MnF3 [C2/c], temperature: 300 by Boltzmann equation in r²SCAN+U => κL,max/κL,min at 300 K from the r²SCAN+U phonon BTE 1.77, mean relative phonon linewidth at 300 K (BTE, r2SCAN+U) 3.0 %, relative contribution of phonon coherences to the lattice thermal conductivity at 300 K (BTE, r2SCAN+U) 9 %